Computed values

Formula	Case	Method	Shortest Si-H bond length [Å]	Longest Si-H bond length [Å]	Shortest Si-Si bond length [Å]	Longest Si-Si bond length [Å]
gaseous c-Si6H12⁺	doublet, cation of: cyclohexasilane	ωB97X-D3(BJ)	1.478	1.488	2.337	2.427